{"formula": "BaEr2CuO5", "sg": "Immm", "xc": "HSE06", "largest single-site spin moment (m_max) [μB]": 2.969}
{"formula": "Pb₄TiRuO₈", "sg": "Cmmm, #65", "xc": "HSE06", "largest single-site spin moment (m_max) [μB]": 1.500}
{"formula": "BaPbMnZn₂As₂O₂", "sg": "I4mm, #107", "xc": "HSE06", "remark": "doubtful: the k-mesh, or the interpolation on it, may be too coarse", "largest single-site spin moment (m_max) [μB]": 4.500}
{"formula": "TaNb₂Cr₂N₅", "sg": "Imm2, #44", "case": "P = 15 GPa", "xc": "HISS", "largest single-site spin moment (m_max) [μB]": 2.518}
{"formula": "Fe", "sg": "Fm-3m", "case": "+1% uniaxial strain along [111]", "xc": "r2SCAN", "remark": "doubtful", "largest single-site spin moment (m_max) [μB]": 2.940, "strain energy [meV/atom]": 0.983, "stress along the uniaxial loading direction (positive for tension) [GPa]": 1.989, "lab value": "unstrained Fe (fcc, Fm-3m): ordered moment = 0.7 μB (for Fe, metastable fcc phase)"}
{"formula": "BaSrFe2O6", "sg": "P4/mmm", "case": "spins up-up-down", "xc": "r2SCAN", "largest single-site spin moment (m_max) [μB]": 3.384}
{"formula": "MnBeZn₂S₄", "sg": "I4̄2m, #121", "case": "at the lattice parameters of MgBeZn₂S₄", "xc": "optB86b-vdW", "largest single-site spin moment (m_max) [μB]": 4.210}
{"formula": "Cr₄PdAlS₈", "sg": "F4̄3m, #216", "case": "noncollinear tetrahedral spin configuration", "xc": "PBEsol", "largest single-site spin moment (m_max) [μB]": 2.601, "energy relative to the ferromagnetically initialized state [meV per Cr atom]": 42.98}